Simulation summary

model native oxide of W: a-WO₃, 4.1 OH nm⁻², reaction Ru(tmm)(CO)3 → Ru(tmm)(CO)2* + CO (Ru(tmm)(CO)3 = tricarbonyl(trimethylenemethane)ruthenium) at a full inhibitor layer of trimethoxy(propyl)silane (bound by Si(nPr)(OMe)3 + H* → SiC5H13O2* + CH4O; 2.0 per nm²), 10 Pa gas pressure, 1.46 nm² cell by transition-state theory on HSE06-D3(BJ)//r²SCAN+rVV10 (remark: not checked against measurements; an unconfirmed saddle; one patch of a glass that a learned potential made; with estimated vibrations) => log10 of the rate constant of the reaction from the adsorbed state in s⁻¹ (250 °C) -7.8
OH-terminated amorphous SiO₂ (4.1 OH nm⁻²), reaction O-[C8H11O2Si]* + Ru(EtCp)2 → O-Ru(EtCp)* + [C8H11O2Si]EtCp (Ru(EtCp)2 = bis(ethylcyclopentadienyl)ruthenium) at a full inhibitor layer of trimethoxy(phenyl)silane (bound by SiPh(OMe)3 + H* → SiC8H11O2* + CH4O; 2.1 per nm²), 10 Pa gas pressure, 1.45 nm² cell by transition-state theory on HSE06-D3(BJ)//r²SCAN+rVV10 (remark: not checked against measurements; a higher saddle may lie on the way; from a constrained structure, not a true saddle; one patch of a glass that a learned potential made; the slab has a lower form; with estimated vibrations) => log10 of the rate constant of the reaction from the adsorbed state in s⁻¹ (250 °C) -29.7
pristine W(110), reaction [C6H5N]H* + Hf(MeCp)2Me(OMe) → [C6H5N]Hf(MeCp)2(OMe)* + CH4 (Hf(MeCp)2Me(OMe) = methoxo(methyl)bis(methylcyclopentadienyl)hafnium) at a full inhibitor layer of aniline (bound by aniline → C6H6N* + ½ H2; 2.0 per nm²), 10 Pa gas pressure, 1.48 nm² cell by transition-state theory on rev-vdW-DF2//r²SCAN+rVV10 (remark: not checked against measurements; a spectator ligand has slipped on or left its metal; with estimated vibrations) => log10 of the rate constant of the reaction from the adsorbed state in s⁻¹ (250 °C) -0.2
amorphous MoO3 with 4.1 OH per nm² (a model of molybdenum's native oxide), reaction O-H* + HfCl4 → O-HfCl3* + HCl at a full inhibitor layer of 3-hexyne (bound by hexyne + H* → C6H11*; 2.7 per nm²), 1.46 nm² cell, gas at 10 Pa by transition-state theory on HSE06-D3(BJ)//r²SCAN+rVV10 (remark: not checked against measurements; from a constrained structure, not a true saddle; one patch of a glass that a learned potential made; the products lie above the transition state; with estimated vibrations) => log10 of the rate constant of the reaction from the adsorbed state in s⁻¹ (250 °C) 4.5
amorphous Si₃N₄, surface groups: 4.3 NH₂/nm² + 4.3 NH/nm², reaction N-[C2H6ClSi]* + Ru(EtCp)2 → N-Ru(EtCp)* + [C2H6ClSi]EtCp (Ru(EtCp)2 = bis(ethylcyclopentadienyl)ruthenium) at a full inhibitor layer of dichlorodimethylsilane (bound by SiMe2Cl2 + H* → SiC2H6Cl* + HCl; 2.6 per nm²), 10 Pa gas pressure, 1.16 nm² cell by transition-state theory on HSE06-D3(BJ)//r²SCAN+rVV10 (remark: not checked against measurements; from a constrained structure, not a true saddle; its edge-sharing tetrahedra may be unusually reactive; one patch of a glass that a learned potential made; the slab has a lower form; with estimated vibrations) => log10 of the rate constant of the reaction from the adsorbed state in s⁻¹ (250 °C) -48.1
amorphous Al2O3 with 7.2 OH per nm², reaction O-H* + MoO2Cl2 → O-MoO2Cl* + HCl at a full inhibitor layer of 1-octanethiol (bound by OctSH + OH* → C8H17S* + H2O; 4.5 per nm²), 1.11 nm² cell, gas at 10 Pa by transition-state theory on optB88-vdW//r²SCAN+rVV10 (remark: not checked against measurements; an unconfirmed saddle; one patch of a glass that a learned potential made; the slab has a lower form; with estimated vibrations) => log10 of the rate constant of the reaction from the adsorbed state in s⁻¹ (400 °C) -1.6
pristine Ru(0001), reaction Ta(NMe2)5 → Ta(NMe2)4* + NMe2* (Ta(NMe2)5 = pentakis(dimethylamido)tantalum) at a full inhibitor layer of (dimethylamino)trimethylsilane (bound by SiMe3(NMe2) → SiC5H14N* + ½ H2; 1.9 per nm²), 10 Pa gas pressure, 1.57 nm² cell by transition-state theory on rev-vdW-DF2//r²SCAN+rVV10 (remark: not checked against measurements; the inhibitors move aside, over an unknown barrier; with estimated vibrations) => log10 of the rate constant of the reaction from the adsorbed state in s⁻¹ (250 °C) -15.6
amorphous HfO2 with 6.7 OH per nm², reaction [C6H6N]* + Hf(OtBu)4 → OtBu* + [C6H6N]Hf(OtBu)3 (Hf(OtBu)4 = tetrakis(tert-butoxo)hafnium) at a full inhibitor layer of aniline (bound by aniline + OH* → C6H6N* + H2O; 4.2 per nm²), less one molecule per cell,, 1.19 nm² cell, gas at 10 Pa by transition-state theory on optB88-vdW//r²SCAN+rVV10 (remark: not checked against measurements; an unconfirmed saddle; crowded by its periodic images; one patch of a glass that a learned potential made; with estimated vibrations) => log10 of the rate constant of the reaction from the adsorbed state in s⁻¹ (250 °C) -7.0
Cu2O(100) with 5.6 bridging OH per nm² (a model of copper's native oxide), reaction Hf(NMe2)4 → Hf(NMe2)3* + NMe2* (Hf(NMe2)4 = tetrakis(dimethylamido)hafnium) at a full inhibitor layer of bis(dimethylamino)dimethylsilane (bound by SiMe2(NMe2)2 + H* → SiC4H12N* + C2H7N; 1.4 per nm²), 1.43 nm² cell, gas at 10 Pa by transition-state theory on HSE06-D3(BJ)//r²SCAN+rVV10 (remark: not checked against measurements; from a constrained structure, not a true saddle; with estimated vibrations) => log10 of the rate constant of the reaction from the adsorbed state in s⁻¹ (250 °C) -20.8
OH-terminated amorphous Ta₂O₅ (4.7 OH nm⁻²), reaction Mo(PhEt)2 → Mo(PhEt)* + PhEt (Mo(PhEt)2 = bis(ethylbenzene)molybdenum), 10 Pa gas pressure, 1.27 nm² cell by transition-state theory on rev-vdW-DF2//r²SCAN+rVV10 (remark: this method missed its lab check on sticking probabilities; a lower path may exist; crowded by its periodic images; from a constrained structure, not a true saddle; one patch of a glass that a learned potential made; the slab has a lower form; with estimated vibrations) => log10 of the rate constant of the reaction from the adsorbed state in s⁻¹ (250 °C) -10.4
AlN(0001) fully covered by NH₂ and NH₃ in a 3:1 ratio, one per top Al site, reaction N-H* + MoO2Cl2 → N-MoOCl2(OH)*, 10 Pa gas pressure, 1.00 nm² cell by transition-state theory on HSE06-D3(BJ)//r²SCAN+rVV10 (remark: r2SCAN+rVV10 missed its lab check on sticking probabilities; a higher saddle may lie on the way; includes a surface proton's move; other bonds change too; the polar slab has an unscreened field; with estimated vibrations) => log10 of the rate constant of the reaction from the adsorbed state in s⁻¹ (250 °C) 8.8
Si(100) (2×1) reconstructed surface with every dimer atom capped by one H, reaction Si-H* + MoO2Cl2 → Si-Cl* + MoHO2Cl at a full inhibitor layer of butylphosphonic acid (bound by BuPO3H2 + H* → PC4H10O3* + H2; 5.1 per nm²), 10 Pa gas pressure, 1.18 nm² cell by transition-state theory on optB88-vdW//r²SCAN+rVV10 (remark: not checked against measurements; a higher saddle may lie on the way; from a constrained structure, not a true saddle; the true top may be higher; with estimated vibrations) => log10 of the rate constant of the reaction from the adsorbed state in s⁻¹ (400 °C) -9.5
bare Mo(110), reaction [C4H9S]* + Ru(tmm)(CO)3 → [C4H9S]Ru(tmm)(CO)2* + CO (Ru(tmm)(CO)3 = tricarbonyl(trimethylenemethane)ruthenium) at a full inhibitor layer of butanethiol (bound by BuSH → C4H9S* + ½ H2; 5.9 per nm²), less one molecule per cell,, 1.54 nm² cell, gas at 10 Pa by transition-state theory on rev-vdW-DF2//r²SCAN+rVV10 (remark: not checked against measurements; from a constrained structure, not a true saddle; the top may be a constrained point on the way into the layer; with estimated vibrations) => log10 of the rate constant of the reaction from the adsorbed state in s⁻¹ (250 °C) -5.9
bare (100) face of TiN, reaction SiMe3(NHSiMe3) → hmds* + H* (by N-H scission, with the H going to the surface's N; SiMe3(NHSiMe3) = hexamethyldisilazane), 10 Pa gas pressure, 1.16 nm² cell by transition-state theory on optB88-vdW//r²SCAN+rVV10 (remark: r2SCAN+rVV10 missed its lab check on sticking probabilities; with estimated vibrations) => log10 of the rate constant of the reaction from the adsorbed state in s⁻¹ (250 °C) 2.9
pristine Cu(100), reaction aniline → C6H6N* + H* (by C-H scission), 10 Pa gas pressure, 1.01 nm² cell by transition-state theory on rev-vdW-DF2//r²SCAN+rVV10 (remark: this method missed its lab check on sticking probabilities; with estimated vibrations) => log10 of the rate constant of the reaction from the adsorbed state in s⁻¹ (250 °C) 1.4
bare C54 TiSi₂(001) surface, reaction Hf(NMe2)4 → Hf(NMe2)3* + NMe2* (Hf(NMe2)4 = tetrakis(dimethylamido)hafnium) at a full inhibitor layer of butylphosphonic acid (bound by BuPO3H2 → PC4H10O3* + H*; 3.8 per nm²), 10 Pa gas pressure, 1.57 nm² cell by transition-state theory on optB88-vdW//r²SCAN+rVV10 (remark: not checked against measurements; from a constrained structure, not a true saddle; the slab has a lower form; the top may be a constrained point on the way into the layer; with estimated vibrations) => log10 of the rate constant of the reaction from the adsorbed state in s⁻¹ (250 °C) -12.6
amorphous TiO2 with 4.1 OH per nm², reaction Ru(tmm)(CO)3 → Ru(tmm)(CO)2* + CO (Ru(tmm)(CO)3 = tricarbonyl(trimethylenemethane)ruthenium) at a full inhibitor layer of trimethoxy(propyl)silane (bound by Si(nPr)(OMe)3 + H* → SiC5H13O2* + CH4O; 2.0 per nm²), 1.46 nm² cell, gas at 10 Pa by transition-state theory on optB88-vdW//r²SCAN+rVV10 (remark: not checked against measurements; one patch of a glass that a learned potential made; with estimated vibrations) => log10 of the rate constant of the reaction from the adsorbed state in s⁻¹ (250 °C) -4.2